According to vdW-DF, NbCs3O4 (Imm2) ((001) in-plane biaxial strain of +0.75%) has a me* of 0.54 m_e.